DFT results

c-ZrO2 (110) slab in vacuum (Fm-3m, 8 cation layers), 3 H2O adsorbed on each surface per 36 Å² cell by r2SCAN+rVV10 (remark: this method missed its lab check; the film left that phase as it relaxed, and what it became depends on the search; rough, as the bare film leaves this phase) → integral adsorption energy per H2O, starting from the uncovered film (negative for exothermic uptake) -1.518 eV
a free-standing (111) film of 5 cation layers cut from polar orthorhombic (Pca21) HfO2, polar axis c, with 1 H2O taken up on each face per 45 Å² cell by r2SCAN+rVV10 (remark: this method missed its lab check; includes the effect of the field from its faces' net charge) → integral adsorption energy per H2O, starting from the uncovered film (negative for exothermic uptake) -1.772 eV
unsupported (011) nanosheet comprising 8 cationic layers of orthorhombic Pca21-Hf0.5Zr0.5O2, 1 × (F⁻ adsorbate on the positive side, substitutional F at an O site on the negative side) per 37 Å² cell, Hf and Zr occupying alternate planes, polar along c by PBEsol on r2SCAN+rVV10 geometries (remark: not checked against measurements; rough, as the bare film leaves this phase) → surface charge-pair formation energy E_f with respect to the clean film (per pair, HF in, H2O out, favorable if negative) -1.792 eV